formula & symmetry & system & functional & remark & surface energy σ [J/m²] \\
\hline
Y$_3$Al$_3$Cr$_2$O$_{12}$ & Ia-3d, #230 & (100) surface & r²SCAN & may be polar & 1.97 \\
PbSn$_2$O$_6$ & Pbcn, #60 & (110) surface & r²SCAN & - & 1.32 \\